DFT results

Crystal, Symmetry, Method, Result
trigonal GaSeBr, #156, HSE06, "theoretical smallest direct band-gap energy E_g,dir 2.60 eV"
monoclinic Ac₂BeO₄, #14, HSE06, "theoretical smallest direct band-gap energy E_g,dir 5.48 eV; theoretical SOC-corrected band gap 5.39 eV"